{"formula": "amorphous HfO2 carrying chemisorbed O-Co(C5H5)* (from CoCp2 + O-H*, CpH eliminated), 6.7 OH per nm²", "case": "reaction Co(C5H5)* + H2 → CoH(C5H5)* + H* (with that H on an atom that held the fragment), 1.19 nm² surface unit cell, gas-phase pressure of 10 Pa", "xc": "transition-state theory on HSE06-D3(BJ)//r2SCAN+rVV10", "remark": "not checked against measurements; one patch of a glass that a learned potential made; the precursor's own reaction is doubtful; the reference surface relaxed to a lower form; with estimated vibrations", "base-10 logarithm of the unimolecular rate constant from the adsorbed state in s⁻¹ at 250 °C": 2.3}
{"formula": "clean Cu(111)", "case": "reaction Ru(tmm)(CO)3 → Ru(CO)3* + tmm* (Ru(tmm)(CO)3 = tricarbonyl(trimethylenemethane)ruthenium) at a full inhibitor layer of isopropanol (bound by iPrOH → C3H7O* + ½ H2; 3.4 per nm²), less one molecule per cell,, 1.48 nm² surface unit cell, gas-phase pressure of 10 Pa", "xc": "transition-state theory on rev-vdW-DF2//r2SCAN+rVV10", "remark": "not checked against measurements; from a constrained structure, not a true saddle; the inhibitors move aside, over an unknown barrier; the top may be a constrained point on the way into the layer; with estimated vibrations", "base-10 logarithm of the unimolecular rate constant from the adsorbed state in s⁻¹ at 250 °C": 10.5, "log10 of the rate constant of the reverse reaction in s⁻¹ at 250 °C": 7.3, "log10 of the one-way (forward) rate per site in s⁻¹ at 250 °C, with no reverse reaction": -5.0}
{"formula": "pristine TiN(100)", "case": "reaction [C7H8N]* + MoO2Cl2 → Cl* + [C7H8N]MoO2Cl at a full inhibitor layer of p-toluidine (bound by toluidine → C7H8N* + ½ H2; 5.6 per nm²), less one molecule per cell,, 1.78 nm² surface unit cell, gas-phase pressure of 10 Pa", "xc": "transition-state theory on rev-vdW-DF2//r2SCAN+rVV10", "remark": "not checked against measurements; from a constrained structure, not a true saddle; the top may be a constrained point on the way into the layer; with estimated vibrations", "base-10 logarithm of the unimolecular rate constant from the adsorbed state in s⁻¹ at 400 °C": -3.9}
{"formula": "clean Ru(0001)", "case": "reaction Ru(tmm)(CO)3 → Ru(tmm)(CO)2* + CO* (Ru(tmm)(CO)3 = tricarbonyl(trimethylenemethane)ruthenium) at a full inhibitor layer of 1,3-diisopropylimidazol-2-ylidene (bound by IiPr → C9H15N2* + ½ H2; 1.9 per nm²), less one molecule per cell,, 1.57 nm² surface unit cell, gas-phase pressure of 10 Pa", "xc": "transition-state theory on rev-vdW-DF2//r2SCAN+rVV10", "remark": "not checked against measurements; a higher saddle may lie on the way; with estimated vibrations", "base-10 logarithm of the unimolecular rate constant from the adsorbed state in s⁻¹ at 250 °C": 12.1}
{"formula": "bare W(110)", "case": "reaction MoCl5 → MoCl4* + Cl* at a full inhibitor layer of acetone (bound by acetone → C3H5O* + ½ H2; 4.7 per nm²), 1.48 nm² cell, gas at 10 Pa", "xc": "transition-state theory on optB88-vdW//r2SCAN+rVV10", "remark": "not checked against measurements; an unconfirmed saddle; each molecule is taken to wait as the bound ion; the adsorbed precursor is ionized, so this holds only at about one per cell; the inhibitors move aside, over an unknown barrier; with estimated vibrations", "base-10 logarithm of the unimolecular rate constant from the adsorbed state in s⁻¹ at 400 °C": 7.5}
{"formula": "amorphous SiO2 surface with an OH density of 4.1 nm⁻²", "case": "reaction [C2H3O2]* + RuCpEt(CO)2 → [C2H3O2]Ru(C5H5)Et(CO)* + CO (RuCpEt(CO)2 = dicarbonyl(cyclopentadienyl)(ethyl)ruthenium) at a full inhibitor layer of acetic acid (bound by AcOH + OH* → C2H3O2* + H2O; 3.4 per nm²), 1.45 nm² surface unit cell, gas-phase pressure of 10 Pa", "xc": "transition-state theory on optB88-vdW//r2SCAN+rVV10", "remark": "not checked against measurements; an unconfirmed saddle; one patch of a glass that a learned potential made; the slab has a lower form; with estimated vibrations", "base-10 logarithm of the unimolecular rate constant from the adsorbed state in s⁻¹ at 250 °C": -9.7}